Calculated properties

crystal & symmetry & system & functional & remark & result \\
\hline
Pd & Fm-3m & Mg on Pd's site at the 1/2⟨110⟩ edge dislocation, Burgers vector 1/2⟨110⟩, line along ⟨112⟩, glide plane (111), one defect per 9.5 Å of line & GGA-PBEsol & - & distance between Mg and its closest neighboring atom in the bulk 2.74 Å; net charge on the magnesium atom from Löwdin population analysis, in the bulk 1.14 e \\
amorphous In-Ga-Zn oxide (In:Ga:Zn = 2:2:1) & - & O atom (bonded to 2 In, 1 Ga and 1 Zn; 3.82 Å from the defect) at interstitial H (charge -1; as a hydroxyl; nearest metals In at 2.5 Å, In at 2.7 Å, Ga at 2.8 Å, In at 2.8 Å and In at 2.9 Å) & r2SCAN meta-GGA & such values missed their lab check; a learned potential made the glass; metals trap two of the electrons, and in HSE06 such forms are almost never as stable as charge +1 & ¹⁷O quadrupolar coupling constant C_Q -3.31 MHz; quadrupolar asymmetry 0.88 \\